DFT results

DFT (PBE) predicts that ordered Sn0.5Ge0.5O2 in P21/c (+0.75% (100) biaxial strain) has a strain-induced change in total energy of 0.959 meV per atom and a mean in-plane stress σ_∥ (positive = tensile) of 2.130 GPa.
rigid-ion Morse (force field) gives ordered Sn0.5Si0.5O2 in P21 (sheared by +1.8% between the [100] and [010] axes) (remark: doubtful: it relaxed to a cell whose proportions differ from the given one's by over 8%) a strain-induced change in total energy of 0.431 meV per atom and a shearing stress (τ) of 0.523 GPa.
PET-OMAD-S (machine-learned potential) predicts that ordered Zr0.5Ti0.5N in P-6m2 (-0.75% (0001) biaxial strain) has a strain-induced change in total energy of 2.072 meV per atom and a mean in-plane stress σ_∥ (positive = tensile) of -4.240 GPa.
MACE-MPA-0 (machine-learned potential) predicts that ScCoSi in Pnma (-2.25% uniaxial strain along [100], other dimensions held) has a strain-induced change in total energy of 5.515 meV per atom and a uniaxial stress (+ tensile, − compressive) of -5.488 GPa.
SevenNet-0 (machine-learned potential) predicts that PtNiAl2 in Pmn21 (-3% biaxial strain in the (100) plane, other dimensions held) has a strain-induced change in total energy of 25.16 meV per atom and a mean in-plane stress σ_∥ (positive = tensile) of -10.32 GPa.
SevenNet-0 (machine-learned potential) predicts that CoFe in C2/m (+1.5% uniaxial strain along [010]) has a strain-induced change in total energy of 0.849 meV per atom and a uniaxial stress (+ tensile, − compressive) of 1.749 GPa.
EAM (force field) gives PtAgCuAl in Pmmm (+1% strain along [010], no Poisson relaxation) (remark: doubtful: it relaxed to a cell whose proportions differ from the given one's by over 8%) a strain-induced change in total energy of 0.844 meV per atom and a uniaxial stress (+ tensile, − compressive) of 1.779 GPa.
PET-OMat-S (machine-learned potential) gives ordered CuIn0.5Ga0.5Se2 in I-4 ([001] axis strained uniaxially by +3%) a strain-induced change in total energy of 2.735 meV per atom and a uniaxial stress (+ tensile, − compressive) of 1.258 GPa.
DFT (r2SCAN) predicts that ordered Zr0.25Ti0.75Si in P21/m ([010] axis strained uniaxially by +0.75%) has a strain-induced change in total energy of 0.497 meV per atom and a uniaxial stress (+ tensile, − compressive) of 1.572 GPa.
DFT (PBE) gives Pb2TeS in R-3m (+1% uniaxial strain along [11-20]) a strain-induced change in total energy of 0.513 meV per atom and a uniaxial stress (+ tensile, − compressive) of 0.525 GPa.
PBE+D3(BJ) predicts that CdTeMoO6 in P-421m ((001) biaxial strain, ε_∥ = +2.4%, ε_⊥ = 0) has a strain-induced change in total energy of 8.303 meV per atom and a mean in-plane stress σ_∥ (positive = tensile) of 4.044 GPa.
SevenNet-l3i5+D3(BJ) (machine-learned potential) predicts that ordered Hf0.25Ti0.75O2 in Cmmm (-3% (100) biaxial strain) has a strain-induced change in total energy of 36.64 meV per atom and a mean in-plane stress σ_∥ (positive = tensile) of -18.51 GPa.
MACE-MPA-0 (machine-learned potential) predicts that FeMnSSe in R3m (+1.2% biaxial strain in the (10-10) plane) has a strain-induced change in total energy of 1.544 meV per atom and a mean in-plane stress σ_∥ (positive = tensile) of 1.181 GPa.
CHGNet 0.3.0+D3(BJ) (machine-learned potential) gives CdZn5O6 in Cm (-4.5% biaxial strain in the (010) plane, other dimensions held) a strain-induced change in total energy of 49.34 meV per atom and a mean in-plane stress σ_∥ (positive = tensile) of -14.71 GPa.
DFT (PBE) predicts that La2NP in R-3m (-1.5% (0001) biaxial strain) has a strain-induced change in total energy of 5.514 meV per atom and a mean in-plane stress σ_∥ (positive = tensile) of -2.472 GPa.
PET-OMAD-S (machine-learned potential) gives B2 LaMg in Pm-3m (-1% (110) biaxial strain) a strain-induced change in total energy of 1.414 meV per atom and a mean in-plane stress σ_∥ (positive = tensile) of -0.738 GPa.
PET-OMat-S (machine-learned potential) gives BaSrMo2O6 in P4/mmm (-2.4% biaxial strain in the (001) plane) a strain-induced change in total energy of 10.75 meV per atom and a mean in-plane stress σ_∥ (positive = tensile) of -5.902 GPa.
DFT (PBEsol) gives TiNbO4 in Pmma (-0.75% uniaxial strain along [010]) a strain-induced change in total energy of 0.165 meV per atom and a uniaxial stress (+ tensile, − compressive) of -0.397 GPa.
PET-OMat-S+D3(BJ) (machine-learned potential) predicts that Cd2ZnS3 in C2 (+1% (001) biaxial strain) has a strain-induced change in total energy of 1.091 meV per atom and a mean in-plane stress σ_∥ (positive = tensile) of 0.756 GPa.
PET-OMat-S (machine-learned potential) predicts that ZnInGaTe4 in C2 (+3% (001) biaxial strain) has a strain-induced change in total energy of 11.06 meV per atom and a mean in-plane stress σ_∥ (positive = tensile) of 1.659 GPa.
PET-MAD-S 1.6 (machine-learned potential) predicts that α-Ti in P63/mmc (+1% biaxial strain in the (0001) plane) has a strain-induced change in total energy of 2.232 meV per atom and a mean in-plane stress σ_∥ (positive = tensile) of 2.041 GPa.
DFT (PBE) predicts that ordered Na0.5Li0.5C in Imm2 (+3% (010) biaxial strain) has a strain-induced change in total energy of 2.674 meV per atom and a mean in-plane stress σ_∥ (positive = tensile) of 1.270 GPa.
DFT (PBEsol) predicts that β-InGaO3 (+1.5% (001) biaxial strain) has a strain-induced change in total energy of 4.395 meV per atom and a mean in-plane stress σ_∥ (positive = tensile) of 4.016 GPa.
SevenNet-0 (machine-learned potential) predicts that TiRuIr2O8 in Cmm2 ([010] axis strained uniaxially by +0.8%) has a strain-induced change in total energy of 0.632 meV per atom and a uniaxial stress (+ tensile, − compressive) of 2.314 GPa.
MACE-MPA-0 (machine-learned potential) gives ordered In0.5Ga0.5AlO3 in R3 (-1.2% (10-10) biaxial strain) a strain-induced change in total energy of 3.223 meV per atom and a mean in-plane stress σ_∥ (positive = tensile) of -4.353 GPa.
SevenNet-l3i5 (machine-learned potential) predicts that ordered AlP0.5As0.5 in P3m1 ([0001] axis strained uniaxially by -2.4%) has a strain-induced change in total energy of 4.778 meV per atom and a uniaxial stress (+ tensile, − compressive) of -2.864 GPa.
DFT (PBEsol) gives GeSi2O6 in C222 (-1.2% (001) biaxial strain) a strain-induced change in total energy of 1.569 meV per atom and a mean in-plane stress σ_∥ (positive = tensile) of -1.377 GPa.
Vashishta (force field) gives InP (-2% (001) biaxial strain) a strain-induced change in total energy of 6.227 meV per atom and a mean in-plane stress σ_∥ (positive = tensile) of -1.997 GPa.
DFT (PBE) predicts that ordered Hf0.5Zr0.25Ti0.25O2 in P2 ([001] axis strained uniaxially by +1.6%) has a strain-induced change in total energy of 0.988 meV per atom and a uniaxial stress (+ tensile, − compressive) of 1.585 GPa.
rigid-ion Morse (force field) gives MgZn2O3 in P3m1 (-0.75% biaxial strain in the (0001) plane) a strain-induced change in total energy of 1.012 meV per atom and a mean in-plane stress σ_∥ (positive = tensile) of -1.860 GPa.
PET-OMAD-S (machine-learned potential) gives LaSb2As3 in P-6m2 (+0.75% biaxial strain in the (10-10) plane) a strain-induced change in total energy of 0.632 meV per atom and a mean in-plane stress σ_∥ (positive = tensile) of 0.562 GPa.
PET-MAD-S 1.6 (machine-learned potential) predicts that Ir2ZnSi2 in P-3m1 (+1% (0001) biaxial strain) has a strain-induced change in total energy of 2.042 meV per atom and a mean in-plane stress σ_∥ (positive = tensile) of 2.220 GPa.